First-principles data

formula  symmetry  system  functional  remark  result
C$_{14}$H$_{10}$Sb$_{4}$  P$\bar{1}$, no. 2  -  rVV10  without LO-TO splitting  highest zone-center phonon 3099 cm-1
LaNi$_{7}$O$_{12}$  Im$\bar{3}$, no. 204  -  HSE06  -  magnetic moment 0.35 μB/atom
Ba$_{2}$CdZn  Imm2, no. 44  -  HSE12s+SOC  -  computed band gap 0.00 eV
V2MoSe6  P1  Cm order  HSE06+D3(BJ)  -  computed band gap 0.00 eV
CdHg$_{4}$S$_{2}$Se$_{4}$Zn  Cm, no. 8  +3% isotropic strain within the (100) plane  GGA-PBEsol  -  volume 27.1 Å³/atom
Cd$_{3}$Mg$_{3}$S$_{4}$Se$_{2}$  P3m1, no. 156  -1.5% isotropic strain within the (0001) plane  GAM  -  hole mass (harmonic mean over directions) 0.523 m_e; energy relative to the unstrained cell 3.839 meV/atom; mean in-plane stress, positive in tension -1.379 GPa
In$_{2}$NSr$_{4}$  I4$_{1}$/amd, no. 141  -  MACE-MPA-0 (machine-learned potential)  -  volume 30.1 Å³/atom
Ba2RuBiO6  Fm-3m  -  MACE-MPA-0 (machine-learned potential)  not the ground state  longitudinal speed of sound in a polycrystal 5.129 km/s; transverse speed of sound in a polycrystal 2.585 km/s; elastic Debye temperature 343.6 K
UVC2  Pnma  +0.75% uniaxial strain along [001]  PET-OMat-S (machine-learned potential)  -  energy relative to the unstrained cell 0.628 meV/atom; uniaxial stress, positive in tension 2.290 GPa
Sr3Zn6Sn3PbGe2  Fmm2  -  GGA-PBEsol  -  computed band gap 0.00 eV
O$_{4}$SiTi  Cmmm, no. 65  -  LDA (VWN)  -  hole mass (harmonic mean over directions) 1.800 m_e
CdRu$_{4}$Y$_{6}$Zn  P4/mmm, no. 123  ε_[001] = -2.25%, uniaxial  GGA-PBEsol  doubtful  energy relative to the unstrained cell 2.342 meV/atom
Au$_{2}$HfTi  C2/m, no. 12  ε_[100] = +1.2%, uniaxial  r²SCAN  -  volume 18.2 Å³/atom
Cu$_{5}$Nb$_{8}$Ru$_{3}$  P4mm, no. 99  -  r²SCAN  -  computed band gap 0.00 eV
HgInTeI  P3m1  -  rVV10  -  lowest optical phonon at the zone centre (negative if imaginary) 21.86 cm⁻¹
Pt$_{7}$Rh$_{2}$  P$\bar{3}$1m, no. 162  -  GGA-PBEsol  without LO-TO splitting  highest zone-center phonon 200 cm-1